Within r2SCAN ΔSCF on r2SCAN+rVV10 geometries, a surface O atom (bonded to 2 Hf, and to Si of the adsorbate; 0.1 Å below the adsorbate-free surface's top heavy atom; one of 2 alike) beside reacted trisilylamine (split into H8NSi3 (on Hf and O) and H (on Hf)) on pristine (001) facet of m-HfO₂ (adsorbed at an areal density of 0.95/nm²) (remark: its lab check passed, but had no case like this; the surface is metastable, as it has a lower form; other products may be lower) is found to have an O 1s BE (vs. E_vac of the adsorbate-free surface, one-point calibration to experiment) of 536.56 eV, an O 1s BE shift from the substrate signal of 0.51 eV, an O 1s BE shift from the substrate line (initial-state part only) of 0.15 eV and an O 1s core-level shift from the substrate line (final-state part only) of 0.36 eV.
Within PBEsol (partly with r2SCAN force constants) + T-matrix, Ge_Si in beta-trisilicon tetranitride (net charge -2, off-centre Ge in the optimised geometry, akin to an interstitial with an adjacent vacancy) (remark: not checked against measurements; the defect's scattering is probably a little low; a charged defect's resonance can depend on the cell's size; this method makes the pure crystal's conductivity far too high) is found to have a lowest-lying phonon scattering resonance frequency, phase-shift derived, sharp or broad of 3.9 THz.